According to DFT-PBEsol, NaCl-type lanthanum monosulphide has a density of states within about 0.4 eV of the Fermi level of 0.543 states/eV per atom.
According to DFT-HSE06, the (110) surface of ordered Mg0.5Hg0.5Te (I-42d) (slab thickness = 13.7 Å) has an ionization energy of 5.83 eV.
According to DFT-HSE06, Ir substituting for Co in MnCo2Al (Fm-3m) (1 in 16) has a density of states within about 0.4 eV of the Fermi level of 0.402 states/eV per atom, a spin polarisation near the Fermi level of -23.26 %, a net spin moment of the cell of 41.81 μB and a largest spin moment on one atom of 3.511 μB.
According to DFT-PBEsol, a neutral In self-interstitial in In8Mg4Ba (C2/m) (simulation box of 26 atoms) has a largest shift of a host atom of 1.888 Å.